First-principles data

Crystal, System, Theory, Remark, ¹⁷O isotropic hyperfine coupling constant [MHz], ¹⁷O anisotropic hfi parameter (A∥ − a)/2 [MHz]
ferroelectric orthorhombic hafnium(IV) oxide, "O-site C next to an O vacancy, charge -1, spin 1/2, on the O site with 3 Hf at a mean 2.10 Å and the O site with 4 Hf at a mean 2.18 Å, about C1 symmetry, nucleus: O with 3 Hf at 2.06 to 2.16 Å, 2.09 Å from the atom with the most spin", r2SCAN on HSE06 geometries, this charge is never the stable one; the electron may be partly the host's own; in a test radical the isotropic part was over 25% off the all-electron value, -11.6, -3.09